1. WO2, sheet: PBE in-plane ⟨Y2D⟩ 231.0 N/m
2. HfSSe, ultrathin sheet: PET-OMat-S (machine-learned potential) in-plane ⟨Y2D⟩ 67.60 N/m
3. MoS2, ultrathin sheet: r2SCAN in-plane ⟨Y2D⟩ 130.6 N/m
4. InGaO2, ultrathin sheet: SevenNet-l3i5 (machine-learned potential) in-plane ⟨Y2D⟩ 59.79 N/m
5. WTe2, ultrathin sheet: revPBE in-plane ⟨Y2D⟩ 83.47 N/m
6. Sb2Te3, ultrathin sheet: revPBE in-plane ⟨Y2D⟩ 54.99 N/m
7. Zn2PI, ultrathin sheet: PBEsol+D3(BJ) in-plane ⟨Y2D⟩ 58.25 N/m
8. BiSbSe3, ultrathin sheet: LDA in-plane ⟨Y2D⟩ 70.78 N/m